{"formula": "amorphous In-Ga-Zn oxide (In:Ga:Zn = 2:1:3)", "case": "O atom (bonded to 2 In and 1 Ga; 1.63 Å from the defect) at interstitial H (charge +1; as a hydroxyl; nearest metals In at 2.5 Å, In at 2.6 Å, Ga at 2.6 Å, Zn at 2.7 Å and In at 2.7 Å)", "xc": "HSE06 on r2SCAN geometries", "remark": "such values missed their lab check; a learned potential made the glass", "quadrupole coupling C_Q of ¹⁷O [MHz]": -4.55}
{"formula": "CH₃CCH* → CH₂CCH* + H* step on the (101) face of Al/Cu-terminated θ-CuAl₂", "xc": "RPBE//rev-vdW-DF2", "activation barrier from the adsorbed reactant [eV]": 1.71, "energy of the transition state relative to the gas-phase reactant [eV]": 0.49}
{"formula": "hydroxylated m-HfO₂(1̄11) slab with 2.3 singly coordinated and 2.3 bridge-bonded OH groups per nm² of surface", "case": "surface O atom (bonded to 3 Hf, and to Co of the adsorbate; 1.2 Å below the adsorbate-free surface's top heavy atom) beside the adsorbed product of the step Co(CO)3(NO) → Co(CO)2(NO)* + CO, coverage 0.76 per nm²", "xc": "r2SCAN ΔSCF on r2SCAN+rVV10 geometries", "remark": "its lab check passed, but had no case like this; the product may have lower forms", "initial-state part of the O 1s shift (relative to the substrate's own line) [eV]": 0.51}
{"formula": "amorphous GaZnO_x (Ga/Zn = 5/1)", "case": "Ga atom (neighbours O at 1.83, 1.84, 1.84 and 1.87 Å; nearest metal Ga at 2.86 Å; 2.46 Å from the defect) at an O vacancy (charge +2; the missing O was bonded to 3 Ga; nearest metals Ga at 2.2 Å, Ga at 2.4 Å, Ga at 2.5 Å, Ga at 2.5 Å and Ga at 2.8 Å)", "xc": "HSE06 ΔSCF on r2SCAN geometries", "remark": "not checked against measurements; a learned potential made the glass; includes a lasting rearrangement of the glass; without the cell's charged background, about 0.2 eV higher per unit of positive charge", "core-level Ga 2p binding-energy shift (relative to its element's mean in the defect-free film) [eV]": 0.65}
{"formula": "an O vacancy near the interface of Al2O3 on As-terminated GaAs(001)", "case": "1.8 Å into the amorphous Al2O3 from interface 1, the upper As-terminated (001) face of GaAs against Al2O3, total charge +2, reaction: H in the O vacancy + H on a nearby anion → the vacancy + H2", "xc": "r²SCAN", "remark": "one path at one site in one model; a carrier stays in the bands, so the reacting atoms have another charge; a lower spin state wasn't relaxed; not checked against measurements", "forward barrier [eV]": 0.79, "reverse barrier [eV]": 2.39, "reaction energy (final less initial state) [eV]": -1.60}
{"formula": "c-BN", "case": "nitrogen vacancy complexed with a beryllium dopant on a boron site, charge +1, spin 1/2, about C3v symmetry, nucleus: B with 4 N at 1.55 to 1.57 Å, 2.57 Å from the atom with the most spin, mean of 3 alike, the lower in isotropic coupling's size of 2 such", "xc": "r2SCAN on HSE06 geometries", "remark": "in a test radical the isotropic part was over 25% off the all-electron value", "isotropic ¹¹B hyperfine coupling a [MHz]": 3.01, "axial ¹¹B hyperfine coupling b (A∥ = a + 2b) [MHz]": 0.75}
{"formula": "Mo", "sg": "Im-3m", "case": "ordered alloy with Cu on 1 of 16 Mo sites, neutral Mo15Cu cell of symmetry Pm-3m, in tension along [100], other stresses relaxed", "xc": "r²SCAN", "transverse strain (along [010], at 12.5% tensile strain) [%]": -3.7, "transverse strain (along [010], at 13.8% tensile strain) [%]": -4.2, "transverse strain (along [010], at 15% tensile strain) [%]": -4.7}
{"formula": "a 4-atom Mg cluster on bare β-Mo2N(001)", "case": "unreacted with the surface", "xc": "GGA-PBEsol", "remark": "the same calculation in r2SCAN+rVV10 missed its lab check; a larger cell may hold a lower, longer shape; the heaped form may be barely stable, or a saddle", "energy of the heaped or upright form less the flat-lying form [eV]": 1.99}